Calculated properties

WPt5Cu4 [P4/mmm] by PBEsol -> bulk modulus B0 237 GPa
Cr3OsS4 [P-1] by LDA -> electronic DOS in a window of about ±0.4 eV centered on the Fermi energy 0.551 states/eV per atom
V3Al [Pm-3n], As substituting for Al, 25% As by PBEsol -> electronic DOS in a window of about ±0.4 eV centered on the Fermi energy 1.357 states/eV per atom, net spin magnetisation per cell 0.000 μB, largest local magnetic moment (spin contribution) 0.000 μB
VMo7 [R-3m] by PBEsol+DMFT -> maximum dynamically screened moment of a d shell in the paramagnetic state 0.072 μB, maximum equal-time d-shell moment 1.838 μB
TiNbNi2Zn2 [P-3m1], (11-20) surface, 8.5 Å film by HSE12 -> vacuum work function 4.75 eV
LaYNi4Ga2 [P-6m2], nickel-site cobalt (Co_Ni) (next to 3 Ga, 1 La, 3 Ni and 3 Y), substituted fraction x = 1/16 by HSE06 -> electronic DOS in a window of about ±0.4 eV centered on the Fermi energy 0.457 states/eV per atom
AgSn4Se5 [I4/m] by PBEsol (remark: without LO-TO splitting) -> highest optical phonon frequency at Γ 133 cm^-1
Sc2Mn2CSi2 [I4/mmm], (100) surface, 3.8 Å film by r2SCAN+rVV10 -> vacuum work function 3.66 eV
Mg4Pd2Sn5 [P2/m], tin-site antimony (Sb_Sn) (site 2 of 3), substituted fraction x = 1/15 by HSE06 (remark: doubtful) -> substitution energy 0.00 eV
Ca2Au3Zn6 [P31m], neutral calcium antisite on the zinc site (Ca_Zn) (8-fold site), 33-atom supercell by HISS -> electronic DOS in a window of about ±0.4 eV centered on the Fermi energy 0.329 states/eV per atom
ordered ZrSe0.5Te1.5 [P-3m1] by r2SCAN+SOC (remark: doubtful: it includes the strain energy of another functional's geometry) -> E_form -1.18 eV atom⁻¹
CaMgCu [P31m], copper-site gold (Au_Cu) (next to 3 Ca and 6 Mg), substituted fraction x = 1/18 by SCAN+rVV10 -> electronic DOS in a window of about ±0.4 eV centered on the Fermi energy 0.568 states/eV per atom